Relaxed structures from a DFT study of the reaction O-H* + SiCl4 → O-SiCl3* + HCl (first ligand exchange) on hydroxylated wurtzite ZnO(10-10), with 3.0 terminal OH, 3.0 bridging OH and 3.0 H2O per nm²

They can include metastable forms and reference structures, such as a clean host or a free molecule. Learned potentials proposed many of the starting structures, and made any amorphous part.

A slab (Cl4H32O80SiZn64), relaxed in r2SCAN+rVV10 with the first 88 atoms held:
181
Lattice="12.9027 0 0 0 10.3924 0 0 0 30" pbc="T T F"
H 1.854 4.167 6.003
H 8.318 4.17 6.008
H 1.847 9.373 6
H 8.319 9.37 6.008
H 6.069 4.037 6.57
H 12.515 4.037 6.569
H 6.075 9.238 6.571
H 12.517 9.236 6.568
O 1.286 4.003 6.761
O 5.088 4.026 6.765
O 7.744 4.007 6.762
O 11.533 4.026 6.764
O 1.282 9.206 6.76
O 5.092 9.226 6.764
O 7.747 9.205 6.763
O 11.533 9.224 6.76
H 4.942 3.122 7.176
H 11.389 3.121 7.174
H 4.946 8.321 7.171
H 11.388 8.32 7.169
H 1.544 2.453 7.562
H 7.999 2.456 7.565
H 1.546 7.647 7.561
H 8.002 7.651 7.565
O 4.84 1.925 8.349
O 11.291 1.925 8.347
Zn 1.596 5.087 8.326
Zn 8.048 5.091 8.327
O 4.841 7.121 8.347
O 11.292 7.121 8.347
Zn 1.595 10.286 8.326
Zn 8.048 10.287 8.33
Zn 4.858 0.016 8.387
Zn 11.307 0.016 8.384
O 1.598 1.899 8.387
O 8.049 1.902 8.389
Zn 4.857 5.212 8.388
Zn 11.308 5.212 8.388
O 1.599 7.095 8.386
O 8.051 7.097 8.39
Zn 3.285 2.573 9.286
Zn 6.37 2.577 9.334
Zn 9.738 2.574 9.289
Zn 12.822 2.575 9.333
O 3.223 4.545 9.29
O 9.675 4.546 9.292
Zn 3.287 7.769 9.285
Zn 6.372 7.772 9.333
Zn 9.739 7.77 9.288
Zn 12.823 7.772 9.332
O 3.223 9.742 9.289
O 9.676 9.742 9.292
O 0.008 4.541 9.365
O 6.46 4.542 9.366
O 0.007 9.737 9.365
O 6.46 9.737 9.367
O 3.217 1.942 11.145
O 9.669 1.943 11.146
O 3.217 7.139 11.144
O 9.669 7.139 11.147
O 0 1.941 11.18
O 6.451 1.942 11.181
Zn 0.002 5.164 11.217
Zn 3.221 5.161 11.169
Zn 6.453 5.164 11.218
Zn 9.673 5.161 11.171
O 0 7.138 11.18
O 6.451 7.138 11.181
Zn 0.001 10.359 11.217
Zn 3.221 10.357 11.169
Zn 6.452 10.36 11.218
Zn 9.673 10.357 11.171
Zn 1.617 2.58 12.08
Zn 4.825 2.575 12.082
Zn 8.068 2.58 12.08
Zn 11.278 2.576 12.082
O 1.624 4.546 12.136
O 4.824 4.545 12.131
O 8.075 4.546 12.136
O 11.277 4.545 12.132
Zn 1.617 7.776 12.079
Zn 4.826 7.771 12.081
Zn 8.068 7.777 12.08
Zn 11.279 7.772 12.082
O 1.623 9.742 12.136
O 4.824 9.74 12.131
O 8.075 9.743 12.136
O 11.276 9.74 12.132
O 1.601 1.964 13.954
O 4.839 1.965 13.956
O 8.044 1.963 13.953
O 11.288 1.958 13.953
Zn 1.615 5.194 13.988
Zn 4.833 5.184 13.988
Zn 8.048 5.193 13.984
Zn 11.29 5.183 13.98
O 1.607 7.162 13.957
O 4.845 7.157 13.96
O 8.057 7.161 13.953
O 11.296 7.154 13.958
Zn 1.611 10.384 13.992
Zn 4.845 10.384 13.981
Zn 8.061 10.388 13.989
Zn 11.287 10.379 13.982
Zn 3.217 2.599 14.874
Zn 6.446 2.579 14.92
Zn 9.665 2.573 14.882
Zn 12.896 2.579 14.906
O 9.665 4.547 14.879
O 0.006 4.557 14.915
O 3.218 4.574 14.934
O 6.447 4.558 14.929
Zn 0 7.775 14.915
Zn 3.224 7.775 14.892
Zn 6.456 7.783 14.913
Zn 9.675 7.783 14.884
O 3.229 9.747 14.893
O 12.899 9.749 14.912
O 6.455 9.76 14.928
O 9.671 9.754 14.907
Zn 3.324 0.02 16.729
O 3.221 1.984 16.721
O 9.656 1.95 16.728
Zn 9.716 5.193 16.711
O 9.683 7.156 16.731
Zn 6.395 0.002 16.788
O 6.439 1.976 16.801
O 12.87 1.967 16.78
Zn 3.291 5.192 16.794
Zn 6.383 5.189 16.785
Zn 12.832 5.18 16.766
O 0.02 7.146 16.795
O 3.217 7.156 16.757
O 6.467 7.16 16.784
Zn 9.751 10.377 16.76
Zn 12.805 10.386 16.769
O 1.62 9.767 17.596
Zn 1.603 2.452 17.745
Zn 4.813 2.642 17.726
Zn 11.256 2.627 17.721
O 1.603 4.484 17.697
O 8.066 4.513 17.689
O 11.259 4.537 17.677
Zn 1.626 7.773 17.73
Zn 4.84 7.844 17.691
Zn 11.293 7.804 17.733
O 4.841 9.746 17.723
O 8.069 9.703 17.7
O 11.281 9.711 17.737
Zn 8.071 2.507 17.768
O 4.837 4.558 17.764
Zn 8.089 7.696 17.772
H 8.134 5.081 18.508
H 1.672 10.281 18.452
H 8.119 10.26 18.523
H 1.536 4.809 18.612
H 11.145 5.617 18.753
H 4.73 0.546 18.923
H 11.182 0.532 18.929
H 4.834 5.717 18.888
O 1.923 1.359 19.288
O 4.57 1.447 19.33
O 8.372 1.416 19.326
O 11.025 1.437 19.325
O 11.087 6.498 19.285
O 4.847 6.636 19.32
O 8.42 6.594 19.318
H 3.582 1.441 19.512
H 10.043 1.443 19.521
H 10.119 6.555 19.529
H 3.984 6.738 19.766
Cl 1.789 7.277 19.891
H 1.363 1.472 20.062
H 7.805 1.576 20.085
H 7.827 6.729 20.062
H 12.569 5.419 20.224
O 0.105 4.552 20.294
Cl 2.971 4.091 21.082
Si 1 4.215 21.593
Cl 0.45 2.372 22.254
Cl 0.753 5.565 23.076

A slab (Cl4H32O80SiZn64), relaxed in r2SCAN+rVV10 with the first 88 atoms held:
181
Lattice="12.9027 0 0 0 10.3924 0 0 0 30" pbc="T T F"
H 1.854 4.167 6.003
H 8.318 4.17 6.008
H 1.847 9.373 6
H 8.319 9.37 6.008
H 6.069 4.037 6.57
H 12.515 4.037 6.569
H 6.075 9.238 6.571
H 12.517 9.236 6.568
O 1.286 4.003 6.761
O 5.088 4.026 6.765
O 7.744 4.007 6.762
O 11.533 4.026 6.764
O 1.282 9.206 6.76
O 5.092 9.226 6.764
O 7.747 9.205 6.763
O 11.533 9.224 6.76
H 4.942 3.122 7.176
H 11.389 3.121 7.174
H 4.946 8.321 7.171
H 11.388 8.32 7.169
H 1.544 2.453 7.562
H 7.999 2.456 7.565
H 1.546 7.647 7.561
H 8.002 7.651 7.565
O 4.84 1.925 8.349
O 11.291 1.925 8.347
Zn 1.596 5.087 8.326
Zn 8.048 5.091 8.327
O 4.841 7.121 8.347
O 11.292 7.121 8.347
Zn 1.595 10.286 8.326
Zn 8.048 10.287 8.33
Zn 4.858 0.016 8.387
Zn 11.307 0.016 8.384
O 1.598 1.899 8.387
O 8.049 1.902 8.389
Zn 4.857 5.212 8.388
Zn 11.308 5.212 8.388
O 1.599 7.095 8.386
O 8.051 7.097 8.39
Zn 3.285 2.573 9.286
Zn 6.37 2.577 9.334
Zn 9.738 2.574 9.289
Zn 12.822 2.575 9.333
O 3.223 4.545 9.29
O 9.675 4.546 9.292
Zn 3.287 7.769 9.285
Zn 6.372 7.772 9.333
Zn 9.739 7.77 9.288
Zn 12.823 7.772 9.332
O 3.223 9.742 9.289
O 9.676 9.742 9.292
O 0.008 4.541 9.365
O 6.46 4.542 9.366
O 0.007 9.737 9.365
O 6.46 9.737 9.367
O 3.217 1.942 11.145
O 9.669 1.943 11.146
O 3.217 7.139 11.144
O 9.669 7.139 11.147
O 0 1.941 11.18
O 6.451 1.942 11.181
Zn 0.002 5.164 11.217
Zn 3.221 5.161 11.169
Zn 6.453 5.164 11.218
Zn 9.673 5.161 11.171
O 0 7.138 11.18
O 6.451 7.138 11.181
Zn 0.001 10.359 11.217
Zn 3.221 10.357 11.169
Zn 6.452 10.36 11.218
Zn 9.673 10.357 11.171
Zn 1.617 2.58 12.08
Zn 4.825 2.575 12.082
Zn 8.068 2.58 12.08
Zn 11.278 2.576 12.082
O 1.624 4.546 12.136
O 4.824 4.545 12.131
O 8.075 4.546 12.136
O 11.277 4.545 12.132
Zn 1.617 7.776 12.079
Zn 4.826 7.771 12.081
Zn 8.068 7.777 12.08
Zn 11.279 7.772 12.082
O 1.623 9.742 12.136
O 4.824 9.74 12.131
O 8.075 9.743 12.136
O 11.276 9.74 12.132
O 8.058 1.957 13.937
O 1.604 1.965 13.973
O 4.823 1.962 13.959
O 11.301 1.958 13.959
Zn 1.613 5.187 13.992
Zn 4.83 5.185 13.983
Zn 8.062 5.198 13.986
Zn 11.294 5.182 13.983
O 1.602 7.16 13.956
O 4.836 7.156 13.953
O 8.05 7.163 13.951
O 11.293 7.153 13.953
Zn 1.611 10.385 13.994
Zn 4.837 10.381 13.982
Zn 8.062 10.381 13.989
Zn 11.285 10.378 13.984
Zn 3.218 2.566 14.916
Zn 6.455 2.599 14.862
Zn 9.67 2.585 14.868
Zn 12.895 2.566 14.931
O 0.004 4.541 14.92
O 3.221 4.538 14.913
O 6.45 4.574 14.921
O 9.672 4.556 14.896
Zn 3.221 7.8 14.872
Zn 6.447 7.768 14.914
Zn 9.67 7.78 14.882
Zn 12.895 7.784 14.906
O 6.448 9.744 14.907
O -0.001 9.763 14.925
O 3.224 9.775 14.932
O 9.671 9.751 14.903
O 6.459 1.959 16.707
O 9.659 1.956 16.706
Zn 3.322 5.207 16.744
Zn 9.739 5.192 16.745
O 3.244 7.164 16.713
O 9.652 7.151 16.723
O 12.897 1.949 16.842
O 3.21 1.962 16.817
Zn 6.386 5.206 16.784
Zn 12.812 5.189 16.768
O 6.443 7.173 16.795
O 12.876 7.152 16.774
Zn 3.322 10.38 16.798
Zn 6.4 10.381 16.757
Zn 9.75 10.385 16.759
Zn 12.803 10.357 16.798
O 1.628 9.655 17.618
Zn 8.053 2.503 17.72
Zn 1.591 2.56 17.711
Zn 11.232 2.631 17.727
Zn 4.878 2.653 17.662
O 8.061 4.508 17.681
O 11.277 4.536 17.715
O 1.621 4.558 17.671
O 4.838 4.55 17.739
Zn 1.619 7.641 17.711
Zn 11.254 7.826 17.716
Zn 4.828 7.852 17.721
O 8.064 9.705 17.68
O 11.265 9.727 17.738
Zn 8.073 7.708 17.775
O 4.865 9.764 17.764
H 1.653 5.125 18.496
H 8.113 5.059 18.511
H 8.102 10.286 18.493
H 1.511 9.931 18.554
H 5.035 0.548 18.939
H 11.183 5.721 18.902
H 4.742 5.77 18.951
H 11.116 0.668 19.127
O 8.297 1.401 19.277
O 5.249 1.481 19.251
O 1.929 6.601 19.303
O 8.371 6.594 19.315
O 11.038 6.623 19.312
O 4.584 6.676 19.338
O 10.858 1.582 19.377
H 9.857 1.534 19.511
H 10.059 6.631 19.519
H 3.599 6.68 19.525
O 1.995 2.362 19.724
H 2.583 3.113 19.926
H 7.628 1.522 19.957
H 4.829 1.663 20.114
H 1.379 6.809 20.063
H 7.821 6.756 20.086
Cl 0.493 0.105 20.246
Si 2.098 1.342 21.096
Cl 3.374 10.086 21.129
Cl 3.817 2.706 21.725
Cl 1.027 1.798 22.775

A slab (Cl4H32O80SiZn64), relaxed in r2SCAN+rVV10 with the first 88 atoms held:
181
Lattice="12.9027 0 0 0 10.3924 0 0 0 30" pbc="T T F"
H 1.854 4.167 6.003
H 8.318 4.17 6.008
H 1.847 9.373 6
H 8.319 9.37 6.008
H 6.069 4.037 6.57
H 12.515 4.037 6.569
H 6.075 9.238 6.571
H 12.517 9.236 6.568
O 1.286 4.003 6.761
O 5.088 4.026 6.765
O 7.744 4.007 6.762
O 11.533 4.026 6.764
O 1.282 9.206 6.76
O 5.092 9.226 6.764
O 7.747 9.205 6.763
O 11.533 9.224 6.76
H 4.942 3.122 7.176
H 11.389 3.121 7.174
H 4.946 8.321 7.171
H 11.388 8.32 7.169
H 1.544 2.453 7.562
H 7.999 2.456 7.565
H 1.546 7.647 7.561
H 8.002 7.651 7.565
O 4.84 1.925 8.349
O 11.291 1.925 8.347
Zn 1.596 5.087 8.326
Zn 8.048 5.091 8.327
O 4.841 7.121 8.347
O 11.292 7.121 8.347
Zn 1.595 10.286 8.326
Zn 8.048 10.287 8.33
Zn 4.858 0.016 8.387
Zn 11.307 0.016 8.384
O 1.598 1.899 8.387
O 8.049 1.902 8.389
Zn 4.857 5.212 8.388
Zn 11.308 5.212 8.388
O 1.599 7.095 8.386
O 8.051 7.097 8.39
Zn 3.285 2.573 9.286
Zn 6.37 2.577 9.334
Zn 9.738 2.574 9.289
Zn 12.822 2.575 9.333
O 3.223 4.545 9.29
O 9.675 4.546 9.292
Zn 3.287 7.769 9.285
Zn 6.372 7.772 9.333
Zn 9.739 7.77 9.288
Zn 12.823 7.772 9.332
O 3.223 9.742 9.289
O 9.676 9.742 9.292
O 0.008 4.541 9.365
O 6.46 4.542 9.366
O 0.007 9.737 9.365
O 6.46 9.737 9.367
O 3.217 1.942 11.145
O 9.669 1.943 11.146
O 3.217 7.139 11.144
O 9.669 7.139 11.147
O 0 1.941 11.18
O 6.451 1.942 11.181
Zn 0.002 5.164 11.217
Zn 3.221 5.161 11.169
Zn 6.453 5.164 11.218
Zn 9.673 5.161 11.171
O 0 7.138 11.18
O 6.451 7.138 11.181
Zn 0.001 10.359 11.217
Zn 3.221 10.357 11.169
Zn 6.452 10.36 11.218
Zn 9.673 10.357 11.171
Zn 1.617 2.58 12.08
Zn 4.825 2.575 12.082
Zn 8.068 2.58 12.08
Zn 11.278 2.576 12.082
O 1.624 4.546 12.136
O 4.824 4.545 12.131
O 8.075 4.546 12.136
O 11.277 4.545 12.132
Zn 1.617 7.776 12.079
Zn 4.826 7.771 12.081
Zn 8.068 7.777 12.08
Zn 11.279 7.772 12.082
O 1.623 9.742 12.136
O 4.824 9.74 12.131
O 8.075 9.743 12.136
O 11.276 9.74 12.132
O 8.05 1.967 13.949
O 8.051 7.161 13.944
Zn 8.062 0 13.984
O 1.605 1.96 13.952
O 4.833 1.956 13.952
O 11.29 1.963 13.953
Zn 1.617 5.194 13.99
Zn 4.83 5.184 13.986
Zn 8.056 5.196 13.981
Zn 11.292 5.188 13.981
O 1.626 7.163 13.969
O 4.82 7.156 13.97
O 11.296 7.159 13.958
Zn 1.624 10.379 13.995
Zn 4.824 10.373 13.987
Zn 11.291 10.384 13.979
Zn -0.001 2.584 14.9
Zn 3.22 2.596 14.881
Zn 6.441 2.571 14.908
Zn 9.667 2.589 14.869
O 6.454 4.548 14.906
O 0.003 4.562 14.92
O 3.219 4.575 14.939
O 9.669 4.561 14.898
Zn 0.01 7.781 14.901
Zn 6.444 7.79 14.894
Zn 9.665 7.788 14.865
O 3.223 9.721 14.918
O 0 9.756 14.909
O 6.454 9.764 14.907
O 9.673 9.758 14.902
Zn 3.224 7.749 14.97
Zn 9.75 0.02 16.742
O 3.225 1.94 16.71
O 9.658 1.983 16.721
Zn 6.382 5.202 16.744
Zn 9.727 5.193 16.735
O 6.473 7.165 16.746
O 9.652 7.154 16.716
Zn 12.812 0.006 16.762
O 6.447 1.96 16.78
O 12.872 1.975 16.773
Zn 3.301 5.177 16.81
Zn 12.841 5.197 16.772
O 0.012 7.163 16.777
Zn 3.323 10.367 16.765
Zn 6.387 10.379 16.769
O 3.21 7.148 16.877
Zn 11.265 7.843 17.635
O 1.594 9.76 17.641
Zn 1.618 2.448 17.727
Zn 4.816 2.606 17.713
Zn 11.262 2.64 17.707
O 1.597 4.471 17.666
O 4.862 4.513 17.715
O 8.063 4.52 17.708
O 11.274 4.557 17.718
Zn 8.073 7.739 17.738
O 4.863 9.71 17.718
O 8.08 9.737 17.683
O 11.274 9.741 17.72
Zn 8.058 2.496 17.756
Zn 1.599 7.769 17.809
Zn 4.863 7.802 17.81
H 1.654 10.275 18.491
H 8.121 10.292 18.51
H 1.661 4.762 18.6
H 8.087 4.995 18.564
H 11.171 5.656 18.764
H 4.745 0.524 18.938
H 11.183 0.558 18.934
H 5.112 5.621 18.903
O 11.095 6.574 19.235
O 1.948 1.424 19.306
O 4.588 1.432 19.322
O 8.377 1.43 19.323
O 11.026 1.465 19.321
O 5.34 6.516 19.304
H 6.313 6.509 19.442
O 8.189 6.73 19.383
H 3.601 1.44 19.516
H 10.044 1.469 19.52
H 10.163 6.62 19.54
O 1.021 6.985 19.545
H 0.073 6.835 19.706
H 1.426 1.609 20.092
H 7.813 1.581 20.086
H 8.122 7.198 20.221
Cl 3.102 8.546 20.173
Cl 2.527 4.924 20.59
Si 1.985 6.94 21.051
Cl 0.241 7.244 22.155
Cl 3.246 6.956 22.762

A slab (Cl4H32O80SiZn64), relaxed in r2SCAN+rVV10 with the first 88 atoms held:
181
Lattice="12.9027 0 0 0 10.3924 0 0 0 30" pbc="T T F"
H 1.854 4.167 6.003
H 8.318 4.17 6.008
H 1.847 9.373 6
H 8.319 9.37 6.009
H 6.069 4.037 6.57
H 12.515 4.037 6.569
H 6.075 9.238 6.571
H 12.516 9.236 6.568
O 1.286 4.004 6.761
O 5.088 4.026 6.765
O 7.744 4.007 6.762
O 11.533 4.026 6.764
O 1.282 9.206 6.76
O 5.092 9.226 6.764
O 7.748 9.205 6.763
O 11.533 9.224 6.76
H 4.942 3.122 7.176
H 11.389 3.121 7.174
H 4.946 8.321 7.171
H 11.388 8.32 7.169
H 1.544 2.453 7.562
H 7.999 2.456 7.565
H 1.546 7.647 7.561
H 8.002 7.651 7.565
O 4.84 1.925 8.349
O 11.291 1.925 8.347
Zn 1.596 5.087 8.326
Zn 8.048 5.091 8.327
O 4.842 7.121 8.347
O 11.292 7.121 8.347
Zn 1.596 10.286 8.326
Zn 8.048 10.287 8.33
Zn 4.858 0.016 8.388
Zn 11.308 0.016 8.384
O 1.598 1.9 8.387
O 8.049 1.902 8.39
Zn 4.858 5.212 8.388
Zn 11.308 5.212 8.388
O 1.599 7.095 8.386
O 8.051 7.097 8.39
Zn 3.285 2.573 9.286
Zn 6.37 2.577 9.334
Zn 9.738 2.574 9.288
Zn 12.822 2.575 9.333
O 3.223 4.545 9.29
O 9.675 4.546 9.292
Zn 3.287 7.769 9.285
Zn 6.372 7.772 9.333
Zn 9.739 7.77 9.288
Zn 12.823 7.772 9.332
O 3.223 9.742 9.289
O 9.676 9.742 9.292
O 0.008 4.541 9.365
O 6.46 4.542 9.366
O 0.007 9.737 9.365
O 6.46 9.737 9.367
O 3.217 1.942 11.145
O 9.669 1.943 11.146
O 3.217 7.139 11.144
O 9.669 7.139 11.147
O 0 1.941 11.18
O 6.451 1.942 11.182
Zn 0.002 5.164 11.217
Zn 3.221 5.161 11.169
Zn 6.453 5.164 11.218
Zn 9.673 5.161 11.171
O 0 7.138 11.18
O 6.451 7.138 11.181
Zn 0.001 10.359 11.217
Zn 3.221 10.357 11.169
Zn 6.452 10.36 11.218
Zn 9.673 10.357 11.171
Zn 1.617 2.58 12.08
Zn 4.825 2.576 12.082
Zn 8.068 2.58 12.08
Zn 11.278 2.576 12.082
O 1.624 4.546 12.136
O 4.824 4.545 12.131
O 8.075 4.546 12.136
O 11.277 4.545 12.132
Zn 1.617 7.776 12.079
Zn 4.826 7.771 12.081
Zn 8.068 7.777 12.08
Zn 11.279 7.772 12.082
O 1.624 9.742 12.136
O 4.824 9.74 12.131
O 8.075 9.743 12.136
O 11.276 9.74 12.132
O 1.598 1.963 13.952
O 4.843 1.959 13.956
O 8.048 1.963 13.952
O 11.293 1.959 13.955
Zn 1.608 5.19 13.988
Zn 4.842 5.184 13.984
Zn 8.058 5.191 13.989
Zn 11.291 5.184 13.984
O 1.599 7.159 13.952
O 4.843 7.157 13.957
O 8.046 7.159 13.953
O 11.293 7.156 13.956
Zn 1.607 10.386 13.988
Zn 4.841 10.379 13.984
Zn 8.058 10.386 13.99
Zn 11.292 10.38 13.984
Zn 3.217 2.584 14.874
Zn 6.449 2.581 14.917
Zn 9.668 2.583 14.875
Zn 12.9 2.58 14.913
O 0.002 4.557 14.923
O 3.222 4.556 14.901
O 6.453 4.559 14.93
O 9.672 4.556 14.902
Zn 3.218 7.779 14.877
Zn 6.448 7.776 14.922
Zn 9.667 7.778 14.876
Zn 12.9 7.776 14.913
O 0.002 9.753 14.926
O 3.22 9.752 14.902
O 6.453 9.754 14.929
O 9.673 9.751 14.9
O 3.211 1.959 16.722
O 9.662 1.958 16.722
Zn 3.299 5.193 16.746
Zn 9.751 5.19 16.749
O 3.211 7.158 16.727
O 9.661 7.155 16.723
Zn 3.297 10.387 16.747
Zn 9.755 10.386 16.745
O 6.446 1.964 16.794
O 12.897 1.961 16.789
Zn 6.384 5.191 16.789
Zn 12.834 5.187 16.781
O 6.444 7.165 16.803
O 12.897 7.16 16.789
Zn 6.384 10.382 16.789
Zn 12.834 10.381 16.785
Zn 4.814 2.635 17.695
Zn 11.267 2.631 17.697
O 1.618 4.511 17.68
O 4.832 4.544 17.734
O 8.07 4.512 17.691
O 11.285 4.539 17.729
Zn 4.812 7.834 17.712
Zn 11.266 7.827 17.699
O 1.618 9.708 17.696
O 4.829 9.743 17.731
O 8.075 9.711 17.688
O 11.285 9.736 17.733
Zn 1.619 2.51 17.753
Zn 8.073 2.508 17.759
Zn 1.618 7.702 17.759
Zn 8.074 7.703 17.767
H 1.662 5.071 18.504
H 8.125 5.069 18.515
H 1.667 10.271 18.515
H 8.132 10.279 18.504
H 4.728 0.549 18.908
H 11.187 0.541 18.909
H 4.723 5.728 18.906
H 11.194 5.736 18.908
O 1.922 1.429 19.32
O 8.385 1.416 19.317
O 11.042 1.444 19.32
O 4.582 1.453 19.322
O 1.907 6.583 19.307
O 4.559 6.629 19.321
O 8.396 6.601 19.318
O 11.046 6.639 19.32
H 3.599 1.464 19.512
H 10.061 1.455 19.516
H 3.572 6.628 19.497
H 10.062 6.645 19.511
H 1.352 1.596 20.074
H 7.804 1.558 20.069
H 1.347 6.747 20.07
H 7.836 6.776 20.08
Cl 6.569 9.182 20.691
Cl 3.261 9.197 21.005
Si 5.016 8.928 21.973
Cl 5.097 7.076 22.772
Cl 5.172 10.306 23.445

A slab (Cl3H31O80SiZn64), relaxed in r2SCAN+rVV10 with the first 88 atoms held:
179
Lattice="12.9027 0 0 0 10.3924 0 0 0 30" pbc="T T F"
H 1.854 4.167 6.003
H 8.318 4.17 6.008
H 1.847 9.373 6
H 8.319 9.37 6.008
H 6.069 4.037 6.57
H 12.515 4.037 6.569
H 6.075 9.238 6.571
H 12.517 9.236 6.568
O 1.286 4.003 6.761
O 5.088 4.026 6.765
O 7.744 4.007 6.762
O 11.533 4.026 6.764
O 1.282 9.206 6.76
O 5.092 9.226 6.764
O 7.747 9.205 6.763
O 11.533 9.224 6.76
H 4.942 3.122 7.176
H 11.389 3.121 7.174
H 4.946 8.321 7.171
H 11.388 8.32 7.169
H 1.544 2.453 7.562
H 7.999 2.456 7.565
H 1.546 7.647 7.561
H 8.002 7.651 7.565
O 4.84 1.925 8.349
O 11.291 1.925 8.347
Zn 1.596 5.087 8.326
Zn 8.048 5.091 8.327
O 4.841 7.121 8.347
O 11.292 7.121 8.347
Zn 1.595 10.286 8.326
Zn 8.048 10.287 8.33
Zn 4.858 0.016 8.387
Zn 11.307 0.016 8.384
O 1.598 1.899 8.387
O 8.049 1.902 8.389
Zn 4.857 5.212 8.388
Zn 11.308 5.212 8.388
O 1.599 7.095 8.386
O 8.051 7.097 8.39
Zn 3.285 2.573 9.286
Zn 6.37 2.577 9.334
Zn 9.738 2.574 9.289
Zn 12.822 2.575 9.333
O 3.223 4.545 9.29
O 9.675 4.546 9.292
Zn 3.287 7.769 9.285
Zn 6.372 7.772 9.333
Zn 9.739 7.77 9.288
Zn 12.823 7.772 9.332
O 3.223 9.742 9.289
O 9.676 9.742 9.292
O 0.008 4.541 9.365
O 6.46 4.542 9.366
O 0.007 9.737 9.365
O 6.46 9.737 9.367
O 3.217 1.942 11.145
O 9.669 1.943 11.146
O 3.217 7.139 11.144
O 9.669 7.139 11.147
O 0 1.941 11.18
O 6.451 1.942 11.181
Zn 0.002 5.164 11.217
Zn 3.221 5.161 11.169
Zn 6.453 5.164 11.218
Zn 9.673 5.161 11.171
O 0 7.138 11.18
O 6.451 7.138 11.181
Zn 0.001 10.359 11.217
Zn 3.221 10.357 11.169
Zn 6.452 10.36 11.218
Zn 9.673 10.357 11.171
Zn 1.617 2.58 12.08
Zn 4.825 2.575 12.082
Zn 8.068 2.58 12.08
Zn 11.278 2.576 12.082
O 1.624 4.546 12.136
O 4.824 4.545 12.131
O 8.075 4.546 12.136
O 11.277 4.545 12.132
Zn 1.617 7.776 12.079
Zn 4.826 7.771 12.081
Zn 8.068 7.777 12.08
Zn 11.279 7.772 12.082
O 1.623 9.742 12.136
O 4.824 9.74 12.131
O 8.075 9.743 12.136
O 11.276 9.74 12.132
O 8.054 7.156 13.948
O 1.601 1.963 13.953
O 4.838 1.962 13.957
O 8.048 1.963 13.952
O 11.293 1.96 13.956
Zn 1.608 5.192 13.99
Zn 4.836 5.184 13.985
Zn 8.059 5.188 13.99
Zn 11.291 5.179 13.985
O 1.604 7.161 13.958
O 4.839 7.157 13.957
O 11.291 7.15 13.951
Zn 1.61 10.385 13.99
Zn 4.838 10.381 13.983
Zn 8.06 10.388 13.988
Zn 11.29 10.38 13.984
Zn 3.216 2.591 14.878
Zn 6.448 2.576 14.916
Zn 9.667 2.581 14.879
Zn 12.9 2.576 14.917
O 0.004 4.554 14.925
O 3.219 4.566 14.92
O 6.448 4.553 14.922
O 9.671 4.553 14.902
Zn 3.221 7.778 14.887
Zn 6.455 7.783 14.9
Zn 9.671 7.775 14.88
Zn 12.892 7.777 14.905
O 9.671 9.748 14.897
O 0.003 9.753 14.921
O 3.223 9.75 14.909
O 6.451 9.761 14.927
Zn 3.313 0.016 16.749
O 3.216 1.98 16.73
O 9.656 1.95 16.723
O 9.667 7.151 16.724
Zn 9.745 10.378 16.745
Zn 6.389 0.001 16.787
O 6.442 1.974 16.798
O 12.896 1.956 16.791
Zn 3.292 5.187 16.772
Zn 6.392 5.185 16.775
Zn 9.749 5.187 16.75
Zn 12.818 5.185 16.782
O 3.225 7.153 16.753
O 6.457 7.155 16.764
O 12.886 7.153 16.776
Zn 12.828 10.376 16.784
Zn 4.819 2.641 17.717
Zn 11.261 2.614 17.705
O 1.608 4.505 17.701
O 8.066 4.509 17.688
O 11.28 4.521 17.725
Zn 1.61 7.726 17.702
Zn 4.841 7.844 17.677
Zn 11.268 7.819 17.732
O 1.631 9.721 17.665
O 4.838 9.745 17.734
O 8.066 9.702 17.69
O 11.278 9.726 17.718
Zn 1.611 2.486 17.768
Zn 8.075 2.507 17.769
O 4.836 4.559 17.755
Zn 8.073 7.696 17.754
H 1.605 5.006 18.545
H 8.117 5.081 18.506
H 1.673 10.249 18.507
H 8.121 10.258 18.515
H 11.185 0.521 18.912
H 4.743 0.556 18.936
H 4.864 5.691 18.853
H 11.161 5.705 18.914
O 1.954 1.413 19.324
O 8.381 1.409 19.32
O 11.038 1.424 19.32
O 4.588 1.46 19.335
O 4.949 6.613 19.289
O 8.359 6.592 19.306
O 11.006 6.61 19.315
O 1.644 6.715 19.353
H 10.057 1.435 19.518
H 3.601 1.46 19.525
H 10.026 6.621 19.516
H 4.224 6.717 19.923
H 7.746 6.727 20.034
H 1.382 1.522 20.089
H 7.82 1.569 20.084
Cl 0.096 8.931 20.715
Si 1.295 7.269 20.788
Cl 3.031 7.878 21.731
Cl 0.426 5.867 21.973
